Simulation summary

| crystal | system | functional | remark | σ_peak (O K-edge absorption, 1st of 3 peaks) [Mb] | σ_peak (O K-edge, 2nd of 3 peaks) [Mb] | oxygen K-edge X-ray absorption cross section at peak 3 of 3 [Mb] |
|---|---|---|---|---|---|---|
| a-InGaZnO4 model prepared by cooling at 3 K/ps | O atom (neighbours Ga at 1.83 Å (which has 4 O), Zn at 1.93 Å (5 O), In at 2.05 Å (5 O)), undefected host, quenched structure no. 3, broadening width 1 eV, energies corrected to reproduce the experimental peak in ZnO | LAK with a full core hole on r2SCAN geometries | not checked against measurements; a learned potential made the glass | 1.22 | 0.40 | 0.37 |